DFT results

[hybrid DFT (HSE06)] C12H11ClN2O (P21, No. 4): calculated least direct gap = 4.21 eV, calculated band gap with spin-orbit coupling = 4.21 eV
[DFT (r2SCAN)] ZrRh2In2 (P-3m1): states at the Fermi level = 0.65 per eV per atom
[r2SCAN + spin-orbit coupling] trizinc tellurate (Zn3TeO6) (P21/c, No. 14): r2SCAN gap with the coupling = 2.03 eV
[DFT (r2SCAN)] Sr2Sn (Pnma, No. 62): shear modulus = 16.1 GPa, Young's modulus = 40.3 GPa, Poisson ratio = 0.25, density = 4.25 g/cm³, hydrostatic bulk modulus = 26.1 GPa, universal anisotropy index = 0.36; vs measured: density = 4.29 g/cm³ (NiSiTi type, X-ray diffraction)
[r2SCAN+rVV10 shifted to the HSE06 gap] RbSmGeS4 (P21/m): refractive index at long wavelengths = 2.20, electronic permittivity = 4.85, refractive index at 589 nm = 2.29, birefringence at long wavelengths = 0.093, birefringence at 589 nm = 0.114, Abbe number = 18
[r2SCAN+U+rVV10] Rb3Ag2CrBr9 (P-3m1, No. 164): volume = 30 Å³/atom
[DFT (r2SCAN)] VNi6Al (P4/mmm, No. 123) (remark: metallic, and in good metals electrons carry most of the heat): bulk over shear modulus = 1.91, longitudinal sound speed = 6.78 km/s, transverse sound speed = 3.76 km/s, mean sound speed = 4.19 km/s, Debye temperature = 563 K, minimum lattice thermal conductivity = 1.6 W/(m K)
[DFT (r2SCAN)] NaZn2(HPO4)(PO4) (P-1, No. 2): bulk modulus = 46 GPa
[DFT (r2SCAN)] Ta2Nb2C3 (C2/m): colour CIELAB (L*) = 77, colour CIELAB (a*) = 3, colour CIELAB (b*) = -1, colour CIELAB (C*) = 3
[DFT (r2SCAN)] Ba2Ca3Si4 (C2/m, No. 12): formation energy = -0.5 eV/atom
[DFT (r2SCAN)] ScSn3 (Cmcm, No. 63): absorption of a small sphere in water (400 to 700 nm) = 12 μm²/μm³, absorption of a small sphere in water (700 to 1350 nm) = 3.1 μm²/μm³
[DFT (r2SCAN)] CaRuIrP2 (P3221): permittivity at 633 nm (ε1) = 9.9, permittivity at 633 nm (ε2) = 18
[DFT (r2SCAN)] TiCu6Zn (C2/m, No. 12): interband ε2 (3 eV) = 17, interband ε2 (5 eV) = 6.6
[DFT (r2SCAN)] Ti6PdBi2 (P-62m, No. 189): states at the Fermi level per eV per atom of its element (Ti 3d) = 0.89, states at the Fermi level per eV per atom of its element (Pd 4d) = 0.13, states at the Fermi level per eV per atom of its element (Bi 6s) = 0.004, states at the Fermi level per eV per atom of its element (Bi 6p) = 0.043
[r2SCAN+U] Ba3Fe2TcO9 (P-3m1, No. 164): states at the Fermi level per eV per atom of its element (Ba 5d) = 0.057, states at the Fermi level per eV per atom of its element (Fe 3d) = 0.091, states at the Fermi level per eV per atom of its element (Tc 4d) = 2.08, states at the Fermi level per eV per atom of its element (O 2p) = 0.20
[DFT (r2SCAN)] ordered Mg0.5Zn0.5Pd7 (P4/mmm, No. 123): interband ε2 (0.5 eV) = 90, interband ε2 (0.75 eV) = 73, interband ε2 (1 eV) = 56, interband ε2 (1.25 eV) = 36, interband ε2 (1.5 eV) = 27, interband ε2 (2 eV) = 18
[r2SCAN+U] Mo9O25 (Pc): density = 4.02 g/cm³
[DFT (r2SCAN)] Nb2Cr3Ga (R-3m): plasma frequency = 4.14 eV, rms Fermi velocity = 3.96 ×10⁵ m/s, resistivity times mean free path = 11.8 ×10⁻¹⁶ Ω m², lowest plasma frequency = 3.93 eV, highest plasma frequency = 4.24 eV, resistivity times mean free path along best axis = 11.0 ×10⁻¹⁶ Ω m²
[DFT (r2SCAN)] LiCdScCl6 (P-31c, No. 163): hole mass (in the ab plane) = 11 m_e, hole mass (along c) = 2.4 m_e
[DFT (r2SCAN)] Sc2PdCu (Fm-3m, No. 225): electrons per atom (filled shells, Sc 3d) = 1.8, band centre from the Fermi level (filled shells, Sc 3d) = -2.14 eV, electrons per atom (filled shells, Pd 4d) = 9.3, band centre from the Fermi level (filled shells, Pd 4d) = -3.77 eV, electrons per atom (filled shells, Cu 3d) = 9.7, band centre from the Fermi level (filled shells, Cu 3d) = -3.28 eV
[DFT (r2SCAN)] Y4Rh3Au (P4/mmm, No. 123): bulk modulus = 109 GPa
[DFT (r2SCAN)] MgCoGa (Pmmm, No. 47): quadrupole coupling size (Co) = 22.0 MHz, highest NQR line (Co) = 4.72 MHz, field gradient Vzz (Ga) = -12.7 ×10²¹ V/m², field gradient's asymmetry (Ga) = 0.97, quadrupole coupling size (Ga) = 52.5 MHz, highest NQR line (Ga) = 30.1 MHz
[DFT (r2SCAN)] Pd8ZnSb2 (Immm, No. 71): mean Bader charge (Pd) = -0.23 e, mean Bader charge (Zn) = 0.53 e, mean Bader charge (Sb) = 0.66 e
[DFT (r2SCAN)] Ac2BrF5 (Immm, No. 71): distance to the next valence band = 0.08 eV
[DFT (r2SCAN)] V6AlP (Pm-3, No. 200): site moments (V) = 0.14 μB
[r2SCAN+rVV10 shifted to the HSE06 gap] Cs2Ce2VSe6 (C2/m, No. 12): refractive index at 589 nm (at 7° from a) = 2.84, refractive index at 589 nm (along b) = 2.90, refractive index at 589 nm (nearly perpendicular to the ab plane) = 2.69
[DFT (r2SCAN)] BiCd2HfO6 (R3, No. 146): net spin moment (with spin-orbit coupling) = 0.91 μB per formula unit
[r2SCAN+rVV10] Tl6I3ClF2 (C2/m, No. 12): mean Bader basin volume (Tl) = 29.9 Å³, mean Bader basin volume (I) = 45.9 Å³, mean Bader basin volume (Cl) = 29.4 Å³, mean Bader basin volume (F) = 16.1 Å³
[DFT (r2SCAN)] Mg5In6Bi (Immm, No. 71): resistivity times mean free path along worst axis = 14.4 ×10⁻¹⁶ Ω m²
[DFT (r2SCAN)] Ca2PdZn (P21/m, No. 11): interband ε2 (0.5 eV) = 43, interband ε2 (0.75 eV) = 40, interband ε2 (1 eV) = 27, interband ε2 (1.25 eV) = 16, interband ε2 (1.5 eV) = 13, interband ε2 (2 eV) = 12
[DFT (r2SCAN)] Y2ScGaO (P4/mmm): elastic constant (C11) = 181 GPa, elastic constant (C12) = 30.4 GPa, elastic constant (C13) = 63.3 GPa, elastic constant (C33) = 190 GPa, elastic constant (C44) = 58.8 GPa, elastic constant (C66) = 38.9 GPa
[DFT (r2SCAN)] Rb2Cu2CrS4 (P42/mcm): energy above hull = 0.0 meV/atom, cohesive energy = 3.67 eV/atom, density = 3.87 g/cm³